Calculated properties

Compound; Space group; Theory; Result
AcKSeS; R3m; r²SCAN with spin–orbit coupling; "valence-band spin-splitting energy 0.00 meV; spin splitting Δ_CB 0.00 meV"
AlZnCsF6; Imma; r²SCAN with spin–orbit coupling; "valence-band spin-splitting energy 0.00 meV; valence-band spin-splitting coefficient α 0.00 eV Å; spin splitting Δ_CB 0.00 meV; SOC-induced spin-splitting parameter α (conduction band) 0.00 eV Å"